Crystal  Space group  System  Functional  Result
rhombohedral Mg2Pt3Ga2  R-3m, no. 166  neutral interstitial C atom (C_{i}), 28-atom supercell  HSE06  density of states N(E) averaged over approximately EF ± 0.4 eV 0.246 states/eV per atom
Nb5In  P4/mmm  -  HSE06  density of states N(E) averaged over approximately EF ± 0.4 eV 0.669 states/eV per atom
Pt5Cu3  R-3m  neutral Pt vacancy (site 1 of 3), 32-atom cell  r²SCAN  density of states N(E) averaged over approximately EF ± 0.4 eV 0.727 states/eV per atom
orthorhombic Y2Sc2BiTe3  Cmmm, no. 65  -  SOGGA11  density of states N(E) averaged over approximately EF ± 0.4 eV 0.646 states/eV per atom; mixing energy relative to Sc4BiTe3 and Y4BiTe3 in the Cmmm structure 20.39 meV per atom
Ca2AgGa6Sn  P-4m2  neutral Sn-on-Ga antisite (site 3 of 4), 30-atom cell  optB88-vdW  density of states N(E) averaged over approximately EF ± 0.4 eV 0.273 states/eV per atom
BaPd2Bi3  R-3m  neutral C interstitial, 24-atom cell  r²SCAN  density of states N(E) averaged over approximately EF ± 0.4 eV 0.438 states/eV per atom
rhombohedral Co3Pd2CuSe8  R3m, no. 160  -  LDA  density of states N(E) averaged over approximately EF ± 0.4 eV 0.492 states/eV per atom
LaNiCu11  P-1  neutral Ni-on-Cu antisite (next to 8 Cu and 2 Ni), 26-atom cell  HSE03  density of states N(E) averaged over approximately EF ± 0.4 eV 0.308 states/eV per atom